Q: What does PBEsol give for a (100) slab of tetragonal Cs2TcBr4I2 [I4/mmm] (film thickness 7.8 Å)?
A: The surface energy is 0.11 J/m².